[r²SCAN+D3(BJ)] ordered Mg0.5Zn0.5PbBr4 (C2/m), [010] axis strained by -4.5%, remaining dimensions unchanged: lowest optical phonon at the zone centre (negative if imaginary) = 28.90 cm⁻¹
[HSE06] FeInLa2O6 (R-3) (remark: not the ground state): lowest optical phonon at the zone centre (negative if imaginary) = 16.27 cm⁻¹
[PBEsol] Mg2O3Zn (P-6m2), (0001) biaxial strain, ε = +1%: lowest optical phonon at the zone centre (negative if imaginary) = 105.1 cm⁻¹, mean lattice thermal conductivity at 300 K = 24.33 W/(m K), lattice thermal conductivity across the c axis at 300 K = 22.36 W/(m K), lattice thermal conductivity along the c axis at 300 K = 28.26 W/(m K), mean lattice thermal conductivity at 300 K with a single isotope of each element = 25.03 W/(m K)
[rev-vdW-DF2] Sb2Se2Te (R-3m), at 6 GPa: lowest optical phonon at the zone centre (negative if imaginary) = 68.35 cm⁻¹
[PBEsol] GeNiTi (Pnma), (001) biaxial strain, ε = -1.5%: lowest optical phonon at the zone centre (negative if imaginary) = 114.1 cm⁻¹
[r2SCAN] ordered Sn0.4Ge0.6S0.4Te0.6 (Cm): lowest optical phonon at the zone centre (negative if imaginary) = 33.80 cm⁻¹
[HSE06] Sc4P3S (Cmmm): lowest optical phonon at the zone centre (negative if imaginary) = 148.8 cm⁻¹
[PET-OMat-S (machine-learned potential)] Mn4TlAl (Cmmm): lowest optical phonon at the zone centre (negative if imaginary) = 105.5 cm⁻¹